crystal, space group, system, method, remark, result, experiment
monoclinic In3GaTe2SeS, Cm, -, HSEsol, doubtful: it includes the strain energy of another functional's geometry, enthalpy of mixing ΔH_mix from the Cm end members In3GaTe2Se2 and In3GaTe2S2 -2.349 meV/atom, -
tetragonal YCo2BSi, I4mm, -, TM, -, electronic density of states near the Fermi level (within about 0.2 eV) 0.406 states/eV per atom, -
tetragonal Hf2N2O, I4/mmm, -, HSE06+BSE, -, index of refraction at 589 nm (excitons included) 2.466, -
Al4BAs3Bi2, R3m, on the lattice of Al4BAs3Sb2, GGA-PBEsol, -, electronic density of states near the Fermi level (within about 0.2 eV) 0.103 states/eV per atom, -
cubic Cr3Ge, Pm-3n, -, HSE, -, electronic density of states near the Fermi level (within about 0.2 eV) 0.535 states/eV per atom, -
orthorhombic KLiO, Cmce, -, HSE, -, theoretical band gap 4.00 eV, -
orthorhombic CsKAu2F8, Imm2, -, GGA-PBEsol, -, lowest ω_opt(Γ) (< 0 if imaginary) -35.82 cm-1; average high-frequency dielectric constant 2.545; n∞ (orientational average) 1.595, -
monoclinic Sc2SeTe, C2/m, -, HSE12s, -, electronic density of states near the Fermi level (within about 0.4 eV) 0.448 states/eV per atom, -
hexagonal ScAl2N3, P-6m2, +1.5% uniaxial strain along [1-100], MACE-MPA-0 (machine-learned potential), -, average volume per atom 11.2 Å^3/atom, -
MoSi2-type Ti2Pd, -, -, GGA-PBEsol, -, unit-cell parameter a 3.085 angstrom; c-axis lattice parameter 9.780 angstrom; ρ 7.213 g cm⁻³; average nearest-neighbor distance ⟨dNN⟩ 2.709 angstrom, "a = 3.096, c = 10.104 Å (C11b)"
monoclinic CsRb3Br8, Cm, -, r2SCAN+SOC, doubtful, reciprocal of the direction-averaged inverse hole effective mass 0.856 m_0, -
trigonal RbMgInBr6, P312, -, r²SCAN, -, me* 0.68 m_0, -
hexagonal K2AuCuTe2, P-6m2, -, GGA-PBEsol, without LO-TO splitting, ω_max(Γ) 148 cm-1, -
RaPbSeO6, P312, on the lattice of RaPbTeO6, GGA-PBEsol, doubtful, static relative permittivity 15.4, -
B4N2PAs, R3m, -1.5% uniaxial strain along [0001], DFT-LDA, doubtful: the gap is so narrow that the bands may be crossed or inverted, theoretical band gap 0.08 eV, -
tetragonal PtS, P42/m, -1.5% biaxial strain in the (001) plane, SevenNet-l3i5 (machine-learned potential), -, lowest ω_opt(Γ) (< 0 if imaginary) 65.08 cm-1, -